Calculated properties

At the PBEsol level, the (11-20) surface of WMoCrC3 (P3m1) (7.1 Å film) shows a vacuum work function of 4.48 eV.
At the PBEsol level, a (112̄0)-oriented surface of La₂Pt₃NiIn₂ (P3m1) (t_film = 11.4 Å) shows a vacuum work function of 3.51 eV.
At the HSE12s level, the (010) surface of MgY3Ir3Zn2 (Amm2) (12.2 Å film) shows a vacuum work function of 2.96 eV.
At the r2SCAN level, a neutral Se vacancy (VSe) (next to 1 Ta and 2 W) in a sheet of TaWS₂Se₂ (supercell of 36 atoms) (remark: doubtful) shows a vacuum work function of 5.66 eV.
At the PBEsol level, a (112̄0)-oriented surface of BaOsF₆ (R3̄m) (t_film = 7.5 Å) shows a vacuum work function of 5.17 eV.
At the r2SCAN level, a (110)-oriented surface of CaZnSn (F4̄3m) (t_film = 11.7 Å) shows a vacuum work function of 3.54 eV.
At the HISS level, a (110)-oriented surface of Ba₂CaRuO₆ (Fm3̄m) (t_film = 8.8 Å) (remark: not the ground state; doubtful: this k-mesh is coarse for a metal) shows a vacuum work function of 5.54 eV.
According to PBEsol, the (10-10) surface of La3Bi2Se (P-3m1) (3.9 Å film) has a vacuum work function of 3.00 eV.